InAl<sub>2</sub>N<sub>3</sub> (P6<sub>3</sub>mc)
functional: G0W0@r²SCAN
calculated excess of the least direct gap over the band gap by G0W0, before the exciton: 0.00 eV

Mn5Cr4O12 (P-1)
functional: r²SCAN+U
volume: 10.9 Å³ per atom

CoSb<sub>2</sub>O<sub>6</sub> (cobalt antimonate) (P-31m)
functional: r2SCAN meta-GGA
shear modulus: 65 GPa
Young's modulus: 169 GPa

CaV<sub>4</sub>O<sub>10</sub> (P-1), temperature: 300
functional: r²SCAN+U
share of the heat-carrying phonons' scattering that is by four-phonon collisions at 300 K by the Boltzmann equation in r2SCAN+U: 8.0 %
free path beyond which half of the heat is carried at 300 K by the Boltzmann equation in r2SCAN+U: 33.1 nm

cubic Laves phase GdAl<sub>2</sub> (110) surface
functional: r2SCAN meta-GGA
work function: 3.96 eV

Y<sub>2</sub>Ag<sub>3</sub> (105) surface (I4/mmm)
functional: r2SCAN meta-GGA
surface energy: 1.12 J/m²

PbZrO<sub>4</sub> (P2/c), temperature: 300, mass of: Pb, mass: 91.2
functional: Boltzmann equation in r²SCAN, with Pb's mass set to 91.2
share of the lattice thermal conductivity that is tunnelling between modes at 300 K by the Boltzmann equation in r2SCAN, with one element's mass changed: 4.44 %
share of the heat-carrying phonons' scattering that is by four-phonon collisions at 300 K by the Boltzmann equation in r2SCAN, with one element's mass changed: 3.6 %
free path beyond which half of the heat is carried at 300 K by the Boltzmann equation in r2SCAN, with one element's mass changed: 32.6 nm
lattice thermal conductivity along a at 300 K by the Boltzmann equation in r2SCAN, with one element's mass changed: 11.11 W/(m K)
lattice thermal conductivity along b at 300 K by the Boltzmann equation in r2SCAN, with one element's mass changed: 8.25 W/(m K)
lattice thermal conductivity along c at 300 K by the Boltzmann equation in r2SCAN, with one element's mass changed: 10.76 W/(m K)

ErB2C2 (P4/mbm, no. 127)
functional: r2SCAN meta-GGA
density: 7.13 g/cm³
energy above competing phases: -20 meV/atom
states at Fermi level: 0.17 per eV per atom

PaSbO<sub>5</sub> (C2/c)
functional: HSE06 hybrid DFT
calculated band gap: 4.57 eV

DyInO<sub>3</sub> (dysprosium indate) (Pnma)
functional: r2SCAN meta-GGA
remark: 4f moments left out
net magnetic moment: 0.00 μB per atom

cubic scandium fluoride
functional: HSE06 with independent particles, at long wavelengths
long-wave birefringence by independent particles on HSE06's bands: 0.000
long-wave refractive index by independent particles on HSE06's bands: 1.40
measured: refractive index 1.401 (at 589 nm, only one index listed)

BeTe (beryllium telluride) (F-43m), temperature: 600, bands: hse06, carriers: electrons, doping: 19
functional: AMSET without the carriers' screening of phonons (r²SCAN's bands fitted to HSE06's, with spin-orbit coupling)
mobility of electrons at 600 K by AMSET: 116 cm²/(V s)
mobility of electrons at 600 K by AMSET along the second-best axis: 116 cm²/(V s)
share of polar phonons in the pure crystal's scattering of electrons at 600 K: 73 %
rate at which polar phonons scatter electrons in the pure crystal at 600 K: 28.9 per ps
mobility with 10¹⁹ electrons per cm³ at 600 K by AMSET: 62 cm²/(V s)
conductivity with 10¹⁹ electrons per cm³ at 600 K by AMSET: 100 S/cm